First-principles data

ZnGaON in Pmc2_1; r2SCAN's bands fitted to HSE06's (with spin-orbit coupling); band gap of the bands used, in HSE06 with spin-orbit coupling: 1.79 eV
Sc2TeS2 in Immm, temperature: 300, bands: hse06, carriers: electrons, doping: 19; r2SCAN's bands fitted to HSE06's (with spin-orbit coupling); band gap of the bands used, in HSE06 with spin-orbit coupling: 1.28 eV
Ag3Sn2Si3P6 in I-43m, temperature: 600, bands: hse06, carriers: holes, doping: 19; r2SCAN's bands fitted to HSE06's (with spin-orbit coupling); band gap of the bands used, in HSE06 with spin-orbit coupling: 0.46 eV
Cu3HgZn2GaSiTe8 in P222; r2SCAN's bands fitted to HSE06's (with spin-orbit coupling); band gap of the bands used, in HSE06 with spin-orbit coupling: 0.76 eV
MgCd2ZnSb4 in Pc, temperature: 600, bands: hse06, carriers: electrons, doping: 19; r2SCAN's bands fitted to HSE06's (with spin-orbit coupling); band gap of the bands used, in HSE06 with spin-orbit coupling: 0.53 eV
CsNaSn2Sb2 in R-3m; r2SCAN's bands fitted to HSE06's (with spin-orbit coupling); band gap of the bands used, in HSE06 with spin-orbit coupling: 0.37 eV
ScSbTe3 in Fddd, temperature: 600, bands: hse06, carriers: holes, doping: 19; r2SCAN's bands fitted to HSE06's (with spin-orbit coupling); band gap of the bands used, in HSE06 with spin-orbit coupling: 0.80 eV
KTlIn2TeSe3 in C2, temperature: 600, bands: hse06, carriers: electrons, doping: 19; r2SCAN's bands fitted to HSE06's (with spin-orbit coupling); band gap of the bands used, in HSE06 with spin-orbit coupling: 2.18 eV
half-Heusler ZrPtSn, temperature: 900, bands: hse06, carriers: holes, doping: 19; r2SCAN's bands fitted to HSE06's (with spin-orbit coupling); band gap of the bands used, in HSE06 with spin-orbit coupling: 1.18 eV
sulvanite-type Cu3VSe4, temperature: 300, bands: hse06, carriers: electrons, doping: 19; r2SCAN's bands fitted to HSE06's (with spin-orbit coupling); band gap of the bands used, in HSE06 with spin-orbit coupling: 1.69 eV
Lu2Y2C3 in I2_13, temperature: 600, bands: hse06, carriers: holes, doping: 19; r2SCAN's bands fitted to HSE06's (with spin-orbit coupling); band gap of the bands used, in HSE06 with spin-orbit coupling: 1.20 eV
Ag2CdSiTe3S in Cm; r2SCAN's bands fitted to HSE06's (with spin-orbit coupling); band gap of the bands used, in HSE06 with spin-orbit coupling: 1.13 eV